Compound, Symmetry, Case, Theory, Remark, Result, measured
B20 GeRu, "P2_13, no. 198", +1.5% strain applied along the [001] axis, LDA, -, strong-absorption onset (α = 10 μm⁻¹) 0.295 eV; reflectance at 589 nm 54.87 %; optical constant n at 589 nm 4.513; extinction coefficient at 589 nm 3.099; optical constant n at 193 nm 2.557; extinction coefficient at 193 nm 2.930, -
Cd2CuGaTe4, "Pmn2_1, no. 31", -, evGW@r²SCAN, -, strong-absorption onset (α = 10 μm⁻¹) 2.353 eV; reflectance at 589 nm 27.74 %; optical constant n at 589 nm 3.193; optical constant n at 193 nm 1.794; extinction coefficient at 193 nm 2.244, -
CdO6Sc2Sn, "R3, no. 146", +1% strain applied along the [0001] axis, HSE06, -, strong-absorption onset (α = 10 μm⁻¹) 5.277 eV; reflectance at 589 nm 11.21 %; optical constant n at 589 nm 2.007; extinction coefficient at 589 nm 0.000; optical constant n at 193 nm 2.633; extinction coefficient at 193 nm 0.536, -
HfMo4O16Zr, "C2, no. 5", -, GW (G0W0 from r²SCAN), -, strong-absorption onset (α = 10 μm⁻¹) 4.970 eV; reflectance at 589 nm 14.19 %; optical constant n at 589 nm 2.209; extinction coefficient at 589 nm 0.000; optical constant n at 193 nm 2.718; extinction coefficient at 193 nm 1.453, -
BiCsSr, "P4/nmm, no. 129", under an applied pressure of 3 GPa, HSEsol, -, strong-absorption onset (α = 10 μm⁻¹) 2.247 eV; reflectance at 589 nm 29.87 %; optical constant n at 589 nm 3.385; extinction coefficient at 589 nm 0.281; optical constant n at 193 nm 1.152; extinction coefficient at 193 nm 1.220, -
thortveitite-type scandium digermanate, -, under an applied pressure of 12 GPa, PBEsol, -, strong-absorption onset (α = 10 μm⁻¹) 5.135 eV; reflectance at 589 nm 11.69 %; optical constant n at 589 nm 2.039; extinction coefficient at 589 nm 0.000; extinction coefficient at 193 nm 0.876, Sc2Ge2O7 (C2/m) at ambient pressure: refractive index = 1.847
Li2AgF3, P-3m1, -, LAK, doubtful: the cell isn't fully relaxed, strong-absorption onset (α = 10 μm⁻¹) 4.349 eV; reflectance at 589 nm 6.572 %; optical constant n at 589 nm 1.690; extinction coefficient at 589 nm 0.000; optical constant n at 193 nm 1.569; extinction coefficient at 193 nm 0.570, -
AlO3Ti, "R3m, no. 160", -, rSCAN, -, strong-absorption onset (α = 10 μm⁻¹) 0.811 eV; reflectance at 589 nm 14.96 %; optical constant n at 589 nm 2.260; extinction coefficient at 589 nm 0.045; optical constant n at 193 nm 2.018; extinction coefficient at 193 nm 1.361, -